Simulation summary

Q: What does r2SCAN give for orthorhombic intermetallic LaMg₅Ni [Cmcm]?
A: The formation enthalpy is -0.13 eV atom⁻¹.

Task: estimate the r2SCAN result for LaNiAl5 [P4/mmm].
Answer: density of states at the Fermi energy 0.37 per eV per atom

Task: estimate the r2SCAN result for Ca2Pd3As [R-3m].
Answer: NN Pd–As separation 2.65 Å and NN Ca–Pd separation 3.06 Å

Task: estimate the r2SCAN result for monoclinic intermetallic Y₂Au₄Zn [C2/m].
Answer: bulk modulus B 103 GPa

Task: estimate the r2SCAN result for YAu6Si2 [P4/mmm].
Answer: Bader partial charge averaged over Y sites 1.83 e, Bader partial charge averaged over Au sites -0.45 e and Bader partial charge averaged over Si sites 0.45 e

Task: estimate the r²SCAN+rVV10 result for NbTeSe2 [P2/m].
Answer: dip position in the reflection spectrum 410 nm and reflectance at the dip minimum 29 %

Q: What does r²SCAN+U give for monoclinic CuV₃(PO₄)₄ [Pm]?
A: The volume per atom is 11.5 Å³/atom.

Task: estimate the r2SCAN result for tetragonal intermetallic LaZrCo [P4/nmm].
Answer: Vzz at the La nucleus 8.91 ×10²¹ V/m², (Vxx − Vyy)/Vzz at the La site 0.00, La quadrupolar coupling magnitude 44.4 MHz, highest-frequency La NQR line 9.51 MHz, Vzz at the Zr nucleus 5.67 ×10²¹ V/m² and (Vxx − Vyy)/Vzz at the Zr site 0.00

Q: What does r2SCAN give for orthorhombic cadmium chromium oxide (CdCrO₄) [Cmcm]?
A: The Bader partial charge averaged over Cd sites is 1.46 e, the Bader partial charge averaged over Cr sites is 2.20 e and the Bader partial charge averaged over O sites is -0.92 e.

Task: estimate the r²SCAN shifted to the HSE06 gap result for trigonal CaBiSbO₆ [P3̄1c].
Answer: threshold energy for direct absorption of 1 per micrometer 3.63 eV, calculated blueshift of the absorption onset from the bandgap 0.36 eV, threshold energy for direct absorption of 10 per micrometer 4.31 eV, optical absorption coefficient for vertical transitions at a wavelength of 589 nm 0.00 per μm and ideal solar conversion efficiency of a 0.5 micron thick PV cell without phonon-assisted absorption 0.7 %

Q: What does r2SCAN give for Fr2ZrTe3O12 [R-3m]?
A: The E_above_hull is 0.0 meV/atom, the calculated density is 6.59 g cm⁻³ and the formation energy per atom including spin-orbit coupling is -1.752 eV atom⁻¹.

Task: estimate the r2SCAN result for triclinic lanthanum oxide (LaO₂) [P1̄].
Answer: VB effective density of states at 300 K 6.9e+19 cm⁻³, ΔE to next VB (same spin) 0.10 eV and energy distance to the opposite-spin VBM 0.16 eV

Task: estimate the HSE06 result for monoclinic lithium thallium neptunium selenide (LiTl₂NpSe₄) [P2/m].
Answer: calculated energy band gap 0.40 eV

Q: What does r2SCAN give for tetragonal intermetallic Ba₂ScMg₃Sn₄ [P4̄m2]?
A: The Ba 5p orbital occupancy per atom is 6.0, the centre of gravity of the occupied Ba 5p states with respect to the Fermi energy is -14.34 eV, the Sc 3d orbital occupancy per atom is 1.7, the centre of gravity of the occupied Sc 3d states with respect to the Fermi energy is -1.85 eV, the Sn 5s orbital occupancy per atom is 1.7 and the centre of gravity of the occupied Sn 5s states with respect to the Fermi energy is -7.53 eV.

Task: estimate the r²SCAN+U result for Hg2Ni2SF6 [Fd-3m].
Answer: shear modulus of elasticity 29.5 GPa, Young's modulus 80.8 GPa, ν 0.37, calculated density 7.14 g cm⁻³, modulus of hydrostatic compression 104 GPa and universal anisotropy factor AU 0.01

Task: estimate the r2SCAN result for tetragonal praseodymium iridium germanide (PrIr₂Ge₂) [P4/nmm].
Answer: bulk modulus B 167 GPa